Simulation summary

When copper at a Σ13 (510)[001] symmetrical tilt grain boundary in body-centered cubic molybdenum (GB solute coverage = 1.32 atoms nm⁻²) is calculated with RPBE (remark: the same calculation in r2SCAN missed its lab check), the segregation energy from its most stable site in bulk Mo (negative if bound) (most stable site) is -0.78 eV.